Calculated properties

HSE06 run on monoclinic ZrO₂ in P2₁/c, F at the O position, charge 0, spin 1/2, on the O site with 3 Zr at a mean 2.09 Å, about C1 symmetry, nucleus: Zr with 7 O at 2.06 to 2.25 Å, 3.41 Å from the atom with the most spin (remark: hardly checked against measurements for such a metal; much of the isotropic part may be the PAW potential's error; the isotropic part is numerically unsure by about 3 MHz; the orbital term is left out, and may be large; the isotropic part lacks core polarization) finished: ⁹¹Zr hyperfine interaction tensor eigenvalue closest to zero = -3.61 MHz, zirconium-91 principal hyperfine coupling (intermediate in magnitude) = -6.88 MHz, zirconium-91 principal hyperfine coupling (largest in magnitude) = -7.25 MHz
HSE06 run on Hf1 O4 Zr1 in Pc, interstitial O, polar orthorhombic phase, Hf and Zr in alternate (001) planes, charge -1, spin 1/2, about C1 symmetry, nucleus: Zr with 8 O at 2.07 to 2.51 Å, 2.11 Å from the atom with the most spin (remark: this charge is never the stable one; the isotropic part is numerically unsure by about 3 MHz; the isotropic part lacks core polarization) finished: ⁹¹Zr hyperfine interaction tensor eigenvalue closest to zero = 13.3 MHz, zirconium-91 principal hyperfine coupling (intermediate in magnitude) = 15.7 MHz, zirconium-91 principal hyperfine coupling (largest in magnitude) = 15.9 MHz